{"formula": "Nd3OsO7", "sg": "Cmcm", "xc": "r²SCAN", "Bader volume averaged over Nd sites [Å3]": 16.3, "Bader volume averaged over Os sites [Å3]": 10.8, "Bader volume averaged over O sites [Å3]": 13.5}
{"formula": "SrMg5Ga2", "sg": "Immm", "xc": "r²SCAN", "electronic density of states at the Fermi level N(E_F) [per eV per atom]": 0.38}